Computed values

Q: What does DFT (PBEsol) give for the (100) surface of Ga₂AlBi₃ (I-4m2, no. 119) (slab thickness = 6.7 Å)?
A: The surface formation energy is 0.45 J/m^2.